Computed values

dissociation of adsorbed Ru(PF$_3$)$_5$ to adsorbed Ru(PF$_3$)$_4$ and PF$_3$ on the Ru(0001) surface with NH preadsorbed at a coverage of 5.7 nm⁻², 1.59 nm² cell by RPBE//rev-vdW-DF2 (remark: only an estimate, as no saddle converged) => energy of the transition state relative to the gas-phase reactant 1.74 eV